{"compound": "aminated monoclinic HfO2(001), with 3.8 bridging NH2 and 3.8 bridging OH per nm²", "system": "surface O atom (bonded to H and 2 Hf; accepting an H bond from O; 0.3 Å below the adsorbate-free surface's top heavy atom) beside reacted Cl2 (split into Cl (on Hf) and Cl (on N)), coverage 0.95 per nm²", "method": "r2SCAN ΔSCF on r2SCAN+rVV10 geometries", "remark": "its lab check passed, but had no case like this; the surface is metastable, as it has a lower form; other products may be lower", "O 1s binding energy (referenced to the vacuum level of the adsorbate-free surface, calibrated to one measured line) [eV]": 536.48, "O 1s core-level shift with respect to the substrate line [eV]": 1.77, "O 1s initial-state shift vs. the substrate line [eV]": 0.87, "screening component of the substrate-referenced oxygen 1s binding-energy shift [eV]": 0.90}